Computed values

hybrid DFT (HSE06) gives Sc4Ga3N7 (space group R3m) a ΔE_f of -1.20 eV per atom.

DFT (r2SCAN) predicts that AlBN2 (space group P-4m2) (under 4 GPa) has a calculated smallest valence-to-conduction band gap at the same k-point of 3.696 eV.

DFT (LDA) gives ordered Sn0.5Ge0.25Si0.25 (space group P3m1) (remark: without LO-TO splitting) a highest phonon wavenumber at q = 0 (without LO–TO splitting) of 435 1/cm.

DFT (PBEsol) predicts that Mg2Cd4S3Se3 (space group P3m1) has a lowest q = 0 optical phonon frequency ν_opt (minus sign if imaginary) of 23.41 1/cm.

DFT (r2SCAN) predicts that CsZnTlF4 (space group I4mm) (+3% uniaxial strain along [001], other dimensions held) has a strain energy of 1.956 meV/atom and a uniaxial normal stress (compression negative) of 1.073 GPa.

PET-MAD-S 1.6+D3(BJ) (machine-learned potential) gives Mg2HgZn2Se5 (space group I-4m2) a V/N of 25.0 Å^3/atom.

SCAN+rVV10 predicts that SrAgF4 (space group I4/mcm) has a near-Fermi-level density of states (DOS, window half-width ≈ 0.4 eV) of 0.452 states/eV per atom.

PET-OMAD-S (machine-learned potential) predicts that Ti3Ir2Pt (space group P4/mmm) has a bulk modulus B_0 of 215 GPa.